1. a-InGaZnO4 at a low density of 5.53 g/cm³, Ga atom (with a share of the trapped electrons; neighbours O at 1.88, 1.92 and 1.95 Å; nearest metal Zn at 2.44 Å; 4.25 Å from the defect) at an O vacancy holding one H (charge -1; as H on metal; the missing O was bonded to 2 In and 1 Zn; nearest metals In at 2.0 Å, In at 2.1 Å, Zn at 2.7 Å, Zn at 3.5 Å and In at 3.6 Å): r2SCAN meta-GGA (remark: such values missed their lab check; a learned potential made the glass; it may ionize in a larger cell; metals trap two of the electrons, and in HSE06 such forms are almost never as stable as charge +1) quadrupole coupling C_Q of ⁷¹Ga -25.4 MHz, field-gradient asymmetry η 0.66